r2SCAN predicts that trigonal LaAgZnAs₂ in P3m1, trigonal (constrained to the LaAgZnP₂ lattice) has a mean nearest-neighbor separation of 2.632 Å and an average nearest-neighbor distance at the 4-coordinate As site of 2.568 Å.
r2SCAN predicts that tetragonal Y₃Rh₂Ag in P4/mmm, tetragonal ((001) plane strained biaxially by +1.5%, remaining dimensions unchanged) has a mean biaxial stress (tension positive) of 3.030 GPa.